Simulation summary

* diffusion of the pair of substitutional Mn and a vacancy on Al sites along the (112)[1-10] symmetric tilt grain boundary in θ-CuAl2: RPBE (remark: not checked against measurements; the defect's lowest form includes an antisite, and might come apart) segregation energy of the defect from the CuAl$_2$ lattice interior (negative = trapped at the boundary) -1.23 eV